First-principles data

PBE run on Mg2AgZn (Fm-3m) finished: elastic stiffness c44 = 47.00 GPa, VRH Poisson's ratio = 0.322